r2SCAN+rVV10 predicts that Sc2ZrTe4 [Cmmm] has an enthalpy of formation of -1.3 eV/atom. r²SCAN gives Na3Ca2TaO6 [Fddd] an enthalpy of formation of -2.8 eV/atom.